Simulation summary

We ran HSEsol on Re2AlGaSi2 (space group I-4m2) and found that its theoretical electronic band gap is 0.95 eV.